Computed values

YIrO4 (space group P21/c) by DFT (r2SCAN) → absolute value of the spin moment μS at the Ir site (SOC included) 0.57 μ_B